DFT results

Q: What does DFT (PBEsol) give for CsCl-type NiMn?
A: The total magnetic moment per atom is 2.16 Bohr magnetons per atom.

Q: What does HSE06 hybrid DFT give for orthorhombic Rh-Ag-Cu-Al compound Rh<sub>3</sub>AgCu<sub>2</sub>Al<sub>2</sub> in Pmmm?
A: The cell volume per atom is 13.4 Å^3/atom.

Task: estimate the HSE06 hybrid DFT result for MnPtCoGe in F-43m.
Answer: formation enthalpy -0.58 eV atom⁻¹

Q: What does BLYP give for Mg4ZnSSe4 in P1 (-3% uniaxial strain along [001])?
A: The m<sub>e</sub>* is 0.20 m_0.